At the r2SCAN meta-GGA level, H at the Σ11 (332)[1-10] symmetric tilt grain boundary of fcc Cu (1 solute atom per 1.20 nm²) (remark: not checked against measurements) shows a surface binding energy of the solute relative to an interstitial site in bulk Cu, negative for binding, at the most stable site on either fracture surface of -0.82 eV.